formula  system  method  remark  ΔEr (each adsorbed species calculated separately) [eV]
the reaction Ni(tmeda)Cl2* + AlH(CH3)2* → Ni(tmeda)Cl* + AlH(CH3)2Cl* on Al/Ni-terminated NiAl(110)  tmeda: tetramethylethylenediamine  optB88-vdW//rev-vdW-DF2  this method puts whole depositions too far uphill  -0.67
reaction AlH2(Me-amd)* → AlH(Me-amd)* + H* on Ru(0001)  Me-amd: N,N'-dimethylacetamidinate  optB88-vdW//rev-vdW-DF2  this method puts whole depositions too far uphill  -0.09